Compound & Symmetry & System & Functional & Remark & Surface energy γ [J m-2] \\
\hline
In$_{3}$PAs$_{2}$ & Imm2 & (100) facet, film 6.4 angstroms in thickness & DFT (LDA) & doubtful: it includes the strain energy of another functional's geometry & 0.72 \\